Simulation summary

## M'-YTaO4 in P2/c, -2.25% biaxial strain in the (001) plane
GLLB-SC results
hole mass (harmonic mean over directions): 2.135 m_e

## Pb$_3$CdSSe$_3$ in R3m, rhombohedral
DFT (PBEsol) results
hole mass (harmonic mean over directions): 0.200 m_e

## M'-type LuTaO$_4$, +1.5% uniaxial deformation along [010]
AM05 results
hole mass (harmonic mean over directions): 2.401 m_e

## HfGeSi4N8 in R3m
r2SCAN meta-GGA results
hole mass (harmonic mean over directions): 0.658 m_e

## ordered Cd$_{0.25}$Hg$_{0.25}$Zn$_{0.5}$S in P3m1, trigonal
optB88-vdW+U results
hole mass (harmonic mean over directions): 0.317 m_e

## Hf3Zr3N4O6 in Cm, +3% uniaxial strain along [010], other dimensions held
r2SCAN meta-GGA results
remark: doubtful
hole mass (harmonic mean over directions): 1.725 m_e

## ordered Ga$_{0.8}$Al$_{0.2}$P$_{0.4}$As$_{0.6}$ in R3m, rhombohedral
DFT-LDA results
hole mass (harmonic mean over directions): 0.155 m_e

## gamma-Y2Si2O7 in P21/c, -2.25% biaxial strain in the (001) plane, other dimensions held
DFT (PBEsol) results
hole mass (harmonic mean over directions): 2.050 m_e
energy relative to the unstrained cell: 14.54 meV/atom
mean in-plane stress, positive in tension: -8.244 GPa

## Janus SnSSe in P3m1, trigonal, -1% (0001) biaxial strain
DFT-LDA results
remark: doubtful
hole mass (harmonic mean over directions): 0.582 m_e

## Y$_3$TaO$_7$ in C222$_1$, orthorhombic
DFT (PBE) results
hole mass (harmonic mean over directions): 1.887 m_e

## LaSnAlTiO$_6$ in F-43m, cubic, +1% uniaxial deformation along [111]
SCAN results
remark: doubtful: the cell isn't fully relaxed
hole mass (harmonic mean over directions): 0.866 m_e
energy relative to the unstrained cell: 1.058 meV/atom
uniaxial stress, positive in tension: 3.205 GPa

## Bi2Te3 in R-3m, -2.25% biaxial strain in the (0001) plane
DFT (PBEsol) results
hole mass (harmonic mean over directions): 0.060 m_e
experiment: unstrained Bi2Te3 (R-3m): hole mass = 0.21 m_e (300 K)

## Sr$_3$CdF$_8$ in Pm-3m, cubic
DFT (PBEsol) results
hole mass (harmonic mean over directions): 3.800 m_e

## Pb$_3$Ti$_2$SnO$_9$ in Pm, monoclinic, +2.25% (001) biaxial strain
DFT (PBEsol) results
hole mass (harmonic mean over directions): 0.621 m_e
energy relative to the unstrained cell: 8.264 meV/atom
mean in-plane stress, positive in tension: 4.624 GPa

## ordered AlP$_{0.25}$As$_{0.75}$ in Cm, monoclinic
r2SCAN meta-GGA results
hole mass (harmonic mean over directions): 0.290 m_e

## Li$_8$GeO$_6$ in R-3, rhombohedral, +1.6% (0001) biaxial strain
DFT (PBE) results
remark: doubtful
hole mass (harmonic mean over directions): 1.368 m_e

## LiSbO$_3$ in R-3, rhombohedral
r2SCAN meta-GGA results
remark: doubtful
hole mass (harmonic mean over directions): 3.688 m_e

## antifluorite K$_2$Te
r2SCAN+D3(BJ) results
remark: doubtful
hole mass (harmonic mean over directions): 7.477 m_e

## ordered GaSe$_{0.75}$S$_{0.25}$, freestanding sheet
DFT (PBEsol) results
remark: doubtful
hole mass (harmonic mean over directions): 3.148 m_e

## ordered InTe$_{0.125}$Se$_{0.125}$S$_{0.75}$ in Cm, monoclinic
r2SCAN meta-GGA results
hole mass (harmonic mean over directions): 0.862 m_e

## calcio-olivine (Ca$_2$SiO$_4$), -4.5% (001) biaxial strain
r2SCAN meta-GGA results
hole mass (harmonic mean over directions): 3.292 m_e
energy relative to the unstrained cell: 32.19 meV/atom
mean in-plane stress, positive in tension: -8.484 GPa

## GeS, sheet
WC results
hole mass (harmonic mean over directions): 0.177 m_e

## In$_3$Ga$_2$AlP$_6$ in Cm, monoclinic, +2.25% biaxial strain in (001), no Poisson relaxation
DFT-LDA results
hole mass (harmonic mean over directions): 0.174 m_e
mean in-plane stress, positive in tension: 3.659 GPa

## T2-MgAl$_2$C$_2$, +2.4% (0001) biaxial strain
DFT (PBE) results
hole mass (harmonic mean over directions): 0.632 m_e
energy relative to the unstrained cell: 15.57 meV/atom
mean in-plane stress, positive in tension: 8.394 GPa